## SiO2 on Si0.75Ge0.25(001) strained to Si, Si atom (bonded to 2 Si at 2.34 to 2.36 Å and 1 Ge at 2.49 Å; 2.1 Å from the defect's centre; 7.8 Å into the Si0.75Ge0.25 from the interface) at a Si vacancy (charge -1; spin moment 1 μB; 8.9 Å into the Si0.75Ge0.25 from the interface) in a stack
DFT-HSE06 results
remark: one small model of the interface; the alloy is an ordered stand-in
Si IAO charge (ground state): -0.07 e

## amorphous Ga-Zn-O with Ga:Zn = 1:5, Zn atom (bonded to 5 O; to 4 O without the defect; 2.41 Å from the defect) at interstitial H (charge -1; as a hydroxyl; nearest metals Zn at 2.4 Å, Zn at 2.5 Å, Zn at 2.6 Å, Zn at 2.6 Å and Zn at 2.8 Å)
LAK on r2SCAN geometries results
remark: such values missed their lab check; a learned potential made the glass; it may ionize in a larger cell; metals trap two of the electrons, and in HSE06 such forms are almost never as stable as charge +1; includes a lasting rearrangement of the glass
⁶⁷Zn quadrupolar coupling constant C_Q: -16.3 MHz

## bixbyite In2O3 (Ia-3), Mo on In's site next to a vacancy of In, on the In site with 6 O neighbours at a mean 2.19 Å and the In site with 6 O neighbours at a mean 2.19 Å, net spin 1 μB at charge +3 and 0 μB at charge +2
DFT-HSE06 results
remark: one charge is never the lowest (negative U); a lower electronic state was found; the host also self-traps holes; such barriers missed their lab check, and real ones can be far lower
classical h⁺ capture barrier (CCD curve crossing, q_initial = +2): 0.00 eV
Marcus-theory energy barrier to hole capture, initial charge +2: 0.00 eV

## bare Cu(110), ordered monolayer of the amine C4H11N (R-NH2 → RNH2*, R = butyl), 5.58 molecules per nm², 1 per cell
rev-vdW-DF2 results
remark: this kind of calculation missed its lab check; such changes were mostly too negative; a thicker slab binds a little more weakly
work function change upon coating: -2.70 eV

## the reaction SiH3Cl* → SiH3* + Cl* on Ni-terminated δ-Ni2Si(100) (axes b < a < c) precovered with 5.7 CO per nm², 1.05 nm² cell
harmonic transition-state theory on optB88-vdW//rev-vdW-DF2 results
remark: the same calculation in rev-vdW-DF2 missed its lab check on clean surfaces' barriers; the layer rearranges into a higher form than its reference, and a lower one may exist; the barrier may be too high, as the path starts above the reactants' lowest state; no saddle was found on the path
log10(k_rev/s⁻¹) at 300 °C, per site at unit coverages: 5.9

## amorphous HfO2 with 6.7 F atoms/nm², F atom (bonded to Mo; one of 3 alike) of intact adsorbed MoF6, adsorbed at a surface density of 0.84 × 10¹⁴ per cm²
r2SCAN on r2SCAN+rVV10 geometries results
remark: one small patch, and a learned potential made the glass; the surface is metastable, as it has a lower form; a bond of the surface opens; less sure, as electrons probably drifted into a level that the hole pulls down
F Bader charge (core-hole state, incl. hole charge): 0.05 e
Bader electrons gained by the adsorbate upon core-hole creation (overestimates the charge transfer): 0.29

## insertion reaction SiCl(CH3)3 + GeH2 → CH3GeH2SiCl(CH3)CH3 in the gas phase
r2SCAN-D4//ωB97X-D3(BJ) results
molar reaction enthalpy ΔrH at T = 298 K: -163.0 kJ/mol

## SnF4(001) facet, reaction Sn(NH2)2* + 2 F* → Sn vacancy + SnF2(NH2)2(g) at a top Sn atom (originally bonded to 6 F), cell area 1.65 nm²
rev-vdW-DF2//r2SCAN+rVV10 results
remark: not checked against measurements
energy to desorb the etch product: 4.20 eV